Q: What does HSE give for a H interstitial defect in altaite (PbTe)?
A: The transition level above valence band (+1/-1) is 0.80 eV and the transition level below conduction band (+1/-1) is 0.35 eV.